We ran GGA-PBEsol on wurtzite boron monophosphide and found that its minimum optical phonon frequency ω_min at the Γ point (imaginary modes negative) is 209.6 cm-1.
We ran PET-MAD-S 1.6 (machine-learned potential) on KHfPBr2 (P-6m2) and found that its minimum optical phonon frequency ω_min at the Γ point (imaginary modes negative) is 58.67 cm-1.
We ran GGA-PBEsol on TiCs4Se4 (P-43m, no. 215) and found that its minimum optical phonon frequency ω_min at the Γ point (imaginary modes negative) is 22.82 cm-1 and its ⟨ε_∞⟩ is 4.123.
When PtHfS2Se2 (Pm, no. 6) (+3% shear, axes [010] and [100]) is calculated with r²SCAN+rVV10, the minimum optical phonon frequency ω_min at the Γ point (imaginary modes negative) is 68.41 cm-1.